Calculated properties

## SiO₂/Si(111), Si dangling bond (backed by three Si, a centre of the Pb family) near the interface, 0.9 angstroms inside the silicon from interface 2
HSE results
remark: one site in one model; this method failed its lab check
(+1/0) charge transition level above the Si VBM: 0.10 eV
(+1/0) charge transition level below the CBM of Si: 1.03 eV
(+1/0) charge transition level above the VBM of amorphous SiO₂: 3.74 eV
trap level (+1/0) below EC of a-SiO₂: 3.73 eV
(0/-1) charge transition level above the Si VBM: 0.95 eV
(0/-1) charge transition level below the CBM of Si: 0.18 eV

## O vacancy near the interface in HfO₂/SiO₂/Si(001), 2.6 Å into the amorphous SiO2 from interface 3, the second interface of SiO2 with HfO2, at a site bonded to 1 Hf + 1 Si
HSE results
remark: one site in one model; a metastable level; this method missed its lab check
(+1/0) charge transition level above the Si VBM: 0.34 eV
(+1/0) charge transition level below the CBM of Si: 0.79 eV
(+1/0) charge transition level above the VBM of amorphous HfO₂: 3.56 eV
trap level (+1/0) below EC of a-HfO₂: 2.00 eV
(+1/0) charge transition level above the VBM of amorphous SiO₂: 4.16 eV
trap level (+1/0) below EC of a-SiO₂: 3.31 eV